VPdN2 (I-42d), on the lattice of MnPdN2 / r²SCAN / DOS within ~0.2 eV of EF: 0.627 states/eV per atom
WGe2 (I4/mmm), +3.6% biaxial strain in the (001) plane / MS0 / DOS within ~0.2 eV of EF: 0.224 states/eV per atom / mean magnitude of the group velocity on the Fermi surface: 4.052 10⁵ m/s / strain energy per atom: 59.27 meV/atom / half-trace of the in-plane stress tensor (compression negative): 14.68 GPa
Mn6FeGaO2 (Fm-3m) / HSE06 (remark: doubtful: it includes the strain energy of another functional's geometry) / enthalpy of formation: -0.38 eV atom⁻¹
CsCl-type CoSi (Pm-3m), -0.8% [001] uniaxial strain / WC / magnetization M: 0.25 μ_B/atom